DFT results

perovskite BaTiO3 with 2 La for Ba and 2 Ga for Ti in 8 formula units, one quasi-random cell, stress-free by r²SCAN+rVV10 (remark: not checked against measurements) → ΔE vs. 0.75 BaTiO3 (perovskite) + 0.25 LaGaO3 (perovskite) 24.4 meV per formula unit
the reactant complex of the gas-phase ligand exchange Sc(Me-amd)Cp2 + AlH3 → ScH(Me-amd)Cp + AlH2Cp, singlet; Me-amd: N,N'-dimethylacetamidinate by ωB97X-D3(BJ) → S − S(separated reactants) at 298 K and 1 bar -181.7 J/(mol K), Sc–Al distance for the extra bond between the two reactants 3.17 Å, Sc–Al Mayer BO (additional inter-reactant bond) 0.23, N–Al distance for the extra bond between the two reactants 1.91 Å, N–Al Mayer BO (additional inter-reactant bond) 0.74, Σq_Hirshfeld (atoms of reactant 1) 0.19 e
Si-N bond breaking by acid hydrolysis (H3O⁺ in water, Si3N4 cluster model SiF3-NHSiH3), explicit solvation by 6 further H2O, 1 mol dm⁻³ etchant, by an associative mechanism by LC-ωPBE-D3(BJ)/SMD//B3LYP-D4 (remark: this method missed its lab check; no saddle was found, so a constrained structure stands in for it) → free energy of the Si–N bond-breaking transition state TS4 relative to the isolated reactants at 25 °C 8.3 kJ mol⁻¹
SiHCl2–Cl bond-breaking step SiHCl3* → SiHCl2* + Cl* on Si-terminated t-MoSi2(112) with 2.4 (CH3)3CN nm⁻² preadsorbed, supercell area of 1.65 nm² by harmonic transition-state theory on r²SCAN+rVV10//rev-vdW-DF2 (remark: the same calculation in rev-vdW-DF2 missed its lab check on clean surfaces' barriers; the layer rearranges into a higher form than its reference, and a lower one may exist; the barrier may be too low, as DFT didn't follow the whole path) → log10 kb (s⁻¹ per site, unit coverages) at 300 °C -9.3
amorphous In-Ga-Zn oxide (In:Ga:Zn = 2:1:2), O atom (bonded to 1 In, 1 Ga and 2 Zn at 1.88 to 2.23 Å), defect-free, quenched sample 5 by HSE06 on r²SCAN geometries (remark: such values missed their lab check; a learned potential made the glass) → C_Q (e²qQ/h) of ¹⁷O -2.42 MHz
initially bare amorphous InGaZnO4, then modified (added HF: 1.7 per nm²), recoil ejection of F from the surface, kick along the outward normal to the F atom, which has 1 F-Ga bond to the surface and lies 0.36 Å below the highest atom, 1.16 nm² cell at 0 K by r2SCAN meta-GGA (remark: a learned potential made the glass) → bond length d_F–Ga to the substrate before the impulse 1.78 Å, Bader partial charge on the recoil fluorine atom before it is kicked -0.74 e, average net atomic charge (Bader) per Ga atom bonded to it before the recoil is applied 1.94 e
initially bare amorphous HfO2 surface at an adsorbed HF coverage of 15.1 nm⁻², 1.20 nm² supercell by HSE06//r²SCAN+rVV10 (remark: a rebuilt layer, which a real surface needn't reach; one patch of a glass that a learned potential made) → vacuum level shift relative to the unmodified surface, referenced to the electrostatic potential deep in the slab 0.20 eV
reaction HCOOH* → HCO* + OH* on Ru(0001) precovered with 1.3 cod per nm², 1.59 nm² cell, cod: 1,5-cyclooctadiene by harmonic transition-state theory on r²SCAN+rVV10//rev-vdW-DF2 (remark: the same calculation in rev-vdW-DF2 missed its lab check on clean surfaces' barriers; any barrier to entering the layer is left out) → base-10 logarithm of the reaction probability per incident gas molecule at 300 °C, if not blocked by the layer 0.0
Ru(EtCp)2 adsorbed on Al-terminated RuAl(100) precovered with 2.5 CH3 per nm², supercell area of 1.61 nm² by RPBE//rev-vdW-DF2 (remark: the same calculation in rev-vdW-DF2 missed its lab check on clean surfaces) → adsorption energy E_ads (negative = bound) 0.31 eV, ΔΔE_ads vs. clean surface (positive = weaker binding) 0.02 eV
B1 MgO, lithium substituting for magnesium complexed with sodium substituting for magnesium (Li_Mg–Na_Mg), spin-1/2 center with charge -1, near-Cs symmetry by PBEsol on HSE06 geometries (remark: HSE06, which gave the structure, may spread the hole too far) → total spin population on the Li atoms 0.00 electrons, total spin population on the Mg atoms -0.01 electrons, total spin population on the Na atoms 0.00 electrons, total spin population on the O atoms 1.01 electrons
wurtzite GaN (P63mc), calcium substituting for gallium complexed with indium substituting for gallium (Ca_Ga–In_Ga), charge +1, spin 1, about Cs symmetry, nucleus: Ca with 5 N at 2.19 to 2.90 Å, part of the defect, 2.26 Å from the atom with the most spin by r²SCAN on HSE06 geometries (remark: the isotropic part lacks core polarization) → A_iso(⁴³Ca) -2.26 MHz, anisotropic ⁴³Ca hyperfine constant b (A∥ = a + 2b) 2.57 MHz
amorphous mixed oxide of indium, gallium and zinc in the atomic proportions 10:1:1, O atom (bonded to 3 In and 1 Zn; 2.81 Å from the defect) at interstitial H (charge -1; as H on metal; nearest metals Zn at 1.8 Å, In at 1.9 Å, In at 2.9 Å, In at 3.3 Å and In at 3.4 Å) by HSE06 on r²SCAN geometries (remark: such values missed their lab check; a learned potential made the glass; the structure isn't a minimum in HSE06; usually not the lowest form at this charge) → C_Q (e²qQ/h) of ¹⁷O 1.99 MHz